Formula  Symmetry  System  Theory  Result  lab value
Cs₂NaAsBrCl₅  I4mm, no. 107  -  DFT-PBEsol  shear modulus (Hill average) 11.90 GPa; Young's modulus (Hill average) 30.20 GPa; highest zone-centre vibration of the computed cell 266.8 cm⁻¹; energy of mixing from Cs2NaAsBr6 and Cs2NaAsCl6 in the Fm-3m structure 2.778 meV/atom; Poisson's ratio (Hill average) 0.269; longitudinal speed of sound in a polycrystal 3.261 km/s  -
K₂PdS₃  C2/m, no. 12  -  hybrid DFT (HSE06)  highest zone-centre vibration of the computed cell 309.2 cm⁻¹  -
HfS3  P21/m  -3% uniaxial strain along [010]  DD-PBE0  calculated band gap 1.52 eV  unstrained HfS3 (ZrSe3 type, P21/m): optical gap = 2.8 eV (optical absorption)
Ti₃Rh₂Pd  P4/mmm, no. 123  -  DFT-PBEsol  elastic constant C13 178.6 GPa; elastic constant C33 251.3 GPa; elastic constant C44 60.87 GPa; largest spin moment on one atom 0.106 μB; Drude plasma energy (mean over directions) 4.467 eV; Drude plasma energy (in the basal plane) 4.631 eV  -